Computed values

| Formula | Symmetry | Theory | LTC in the direction of easiest heat flow at 300 K from the phonon Boltzmann equation at the r2SCAN level [W/(m·K)] |
|---|---|---|---|
| CuGa5S8 | P-42m | r2SCAN | 10.58 |